{"formula": "O vacancy with added H and Cl near the interface of SiO2 on Si(001) (model 2)", "case": "located in Si, interface 1 at a distance of 0.8 Å", "xc": "HSE06 hybrid DFT", "remark": "one site in one model; not checked against measurements", "ΔE_rxn for passivation against H2 and Cl2 molecules at a mid-gap EF of Si (negative exothermic) [eV]": -0.93, "passivation reaction energy (negative if exothermic) from HCl (Fermi level at mid-gap of Si) [eV]": 0.05}